First-principles data

* Ru (Fm3̄m, no. 225): PBEsol a-axis length 3.768 Å, mass per unit volume 12.55 g/cm³, average nearest-neighbour interatomic distance 2.664 Å, mean interatomic distance between ruthenium and its 12 nearest neighbouring atoms 2.664 Å; vs measured: Ru (hcp, P63/mmc): density 12.1 g/cm³ (298 K)
* CaB₃C₃ (R3m, no. 160): PBEsol a-axis length 6.521 Å, unit-cell edge length c 5.654 Å
* wurtzite AlAs: PBEsol (remark: doubtful) a-axis length 4.011 Å, unit-cell edge length c 6.592 Å, average nearest-neighbour interatomic distance 2.459 Å
* trigonal Te (P3₁21, no. 152), I(Te), 1/27 substitution: PBE+D3(BJ) a-axis length 4.306 Å, unit-cell edge length c 6.100 Å, doped-site bond distance d_avg, averaged over the 2 nearest neighbours 3.095 Å, relative change in mean atomic volume -0.373 %
* GaTe, atomically thin sheet: PBEsol a-axis length 4.056 Å, unit-cell parameter b 7.012 Å, average nearest-neighbour interatomic distance 2.544 Å, thickness excluding van der Waals radii 4.971 Å, mean interatomic distance between tellurium and its 3 nearest neighbouring atoms 2.663 Å
* MoReS4, sheet: PBEsol a-axis length 3.079 Å, unit-cell parameter b 5.456 Å, average nearest-neighbour interatomic distance 2.379 Å, thickness excluding van der Waals radii 3.301 Å, mean interatomic distance between rhenium and its 6 nearest neighbouring atoms 2.384 Å
* CoCuAl2 (P4/mmm): PBEsol a-axis length 2.841 Å, unit-cell edge length c 5.975 Å
* Ti₃Sn₃N₈ (P6̄, no. 174), C(N) (next to 3 Ti), 6.25% C doping: PBE a-axis length 8.708 Å, unit-cell edge length c 3.369 Å, doped-site bond distance d_avg, averaged over the 3 nearest neighbours 2.013 Å, relative change in mean atomic volume 1.391 %